| compound | functional | C-13 Fermi contact constant AFC at C1 [MHz] | number of nuclear quantum memories per colour centre | FID time T2* [µs] |
|---|---|---|---|---|
| NV⁻ in diamond at (−2, +2, +2)% strain, 0.8% ¹³C | VASP (PBE) and PyCCE | 105 | 0.238 | 3.01 |